compound  symmetry  case  method  remark  result
TiHf₂SSe₅  Cm, No. 8  -  rVV10  -  lowest optical phonon at the zone centre (negative if imaginary) -93.68 cm⁻¹
Ag₂CaGeS₄  I222, No. 23  +1.5% uniaxial strain along [100]  LDA  doubtful: differences from other cells or methods may come from unequal k-meshes, smearings or other settings; without LO-TO splitting  highest zone-center phonon 389 cm-1
Rh₂Ba₂Si₃Ge₃  C2, No. 5  -  BEEF-vdW  -  density of states within about 0.2 eV of the Fermi level 0.427 states/eV per atom
In2Al2AsSb3  P-4m2  -  PET-OMAD-S (machine-learned potential)  -  bulk modulus 50 GPa